Simulation summary

Within r2SCAN+rVV10, the (111) face of GaLi in Fd-3m is found to have a work function of 3.07 eV.